Calculated properties

According to MS-PBEl, a nanosheet of monoclinic InGa5Te3Se3 (Cm, No. 8) (2 layers) (remark: doubtful) has a conduction band minimum below the vacuum level of 3.49 eV.